formula	symmetry	method	absorption cross section per unit volume of a small sphere in water from 400 to 700 nm [μm²/μm³]	absorption cross section per unit volume of a small sphere in water from 700 to 1350 nm [μm²/μm³]
monoclinic V₃Te₄	C2/m	r²SCAN	10	5.6
SmFe4Al8	I4/mmm	r²SCAN	14	5.5
tetragonal Zr₂N	P4₂/mnm	r²SCAN	16	7.7
tetragonal PdCuAu₂	P4/mmm	r²SCAN	23	4.2